compound & symmetry & case & method & remark & electron work function [eV] & experiment \\
\hline
(110) TaP surface & No. 109 & 4.7-Å-thick slab & r²SCAN & - & 4.6 & - \\
HfZrZn & - & (110)-oriented film, thickness ≈ 9 Å & LDA & - & 4.3 & - \\
(001) CrB-type CaSi surface & - & 7.7-Å-thick slab & RPBE & - & 3.4 & - \\
(100) FeCoSi$_4$ surface & No. 12 & 12.3-Å-thick slab & GGA-PBE & doubtful & 4.9 & - \\
Ba4Sr & I4/m & (100) surface, 10.8 Å film & r²SCAN & - & 2.3 & - \\
CuAl7 & R-3m & (11-20) surface, 5.7 Å film & LDA & - & 4.1 & - \\
(110) CuAu-type NaBi surface & - & 12.0-Å-thick slab & r²SCAN & - & 3.6 & - \\
GeBi$_2$Te$_4$ & - & $\mathrm{Pb_{Bi}}$ center in a sheet, biaxial ε$_∥$ = +1%, doping level 1 in 8 & GGA-PBEsol & doubtful: the k-mesh, or the interpolation on it, may be too coarse & 5.3 & - \\
(110) Nb$_2$WMo$_2$ surface & No. 12 & 12.7-Å-thick slab & GGA-PBEsol & - & 4.2 & - \\
(11$\bar{2}$0) CoCuGa$_3$ surface & No. 156 & 6.2-Å-thick slab & GGA-PBEsol & - & 4.8 & - \\
(100) TiNbCu$_2$ surface & No. 10 & 4.8-Å-thick slab & r²SCAN & - & 4.0 & - \\
(010) HfPtSi$_2$ surface & No. 26 & 20.4-Å-thick slab & GGA-PBEsol & - & 3.5 & - \\
(0001) TiOF surface & No. 166 & 5.8-Å-thick slab & GGA-PBE & - & 4.2 & - \\
(110) ordered Hf$_{0.5}$Ti$_{0.5}$Si surface & No. 11 & 6.0-Å-thick slab & GGA-PBE & - & 3.4 & - \\
(111) PdAl$_2$ surface & No. 225 & 10.3-Å-thick slab & AM05 & - & 4.0 & - \\
delta′-NbN & P63/mmc & (10-10) surface, 10.3 Å film & GGA-PBEsol & - & 3.7 & NbN (phase not stated): work function 3.92 eV \\
(110) NbC surface & No. 216 & 10.2-Å-thick slab & LDA & - & 4.2 & NbC (Fm-3m): work function 4.02 eV (298 K) \\
(001) Ta$_2$V surface & No. 69 & 19.9-Å-thick slab & GGA-PBEsol & - & 4.9 & - \\
SrAg2Si2 & I4/mmm & (100) surface, 8.8 Å film & r²SCAN+D3(BJ) & - & 3.8 & - \\
(001) Hf$_3$C$_2$N surface & No. 71 & 19.4-Å-thick slab & GGA-PBEsol & - & 3.8 & - \\
(110) CoNiB surface & No. 69 & 3.6-Å-thick slab & GGA-PBEsol & - & 4.7 & - \\
ZrSiTe & No. 129 & atomically thin sheet, 2 layers thick & r²SCAN+rVV10 & doubtful & 4.9 & - \\
(111) fcc Co surface & - & 10.2-Å-thick slab & GGA-PBE & - & 5.0 & Co (fcc, Fm-3m): work function 5 eV \\
Ta2ReRu & Fm-3m & (110) surface, 9.0 Å film & GGA-PBEsol & - & 4.8 & - \\